DFT results

r²SCAN+SOC gives PdZrAs2 (P4/nmm) (remark: doubtful: it includes the strain energy of another functional's geometry) an enthalpy of formation of -0.81 eV per atom. LDA predicts that a 2D sheet of ordered SnS₀.₅Se₁.₅ (Cm, monoclinic) (1-layer slab) (remark: doubtful: it includes the strain energy of another functional's geometry) has an enthalpy of formation of -0.33 eV per atom. r²SCAN predicts that CoSnO3 (R-3) has an enthalpy of formation of -1.55 eV per atom. HSE gives Al₄GaInP₆ (P1, triclinic) an enthalpy of formation of -0.62 eV per atom. r²SCAN+rVV10 gives Bi2Fe4O9 (Pbam) (remark: not the ground state; doubtful: it includes the strain energy of another functional's geometry) an enthalpy of formation of -1.51 eV per atom. GGA-PBEsol gives ZnTi₂Ge₃ (Amm2, orthorhombic) an enthalpy of formation of -0.48 eV per atom. r²SCAN+D3(BJ) predicts that CoNbTe₂ (P3m1, trigonal) has an enthalpy of formation of -0.45 eV per atom. WC predicts that Sr₂SnO₄ (distrontium stannate) (P4₂/ncm, tetragonal) has an enthalpy of formation of -2.63 eV per atom.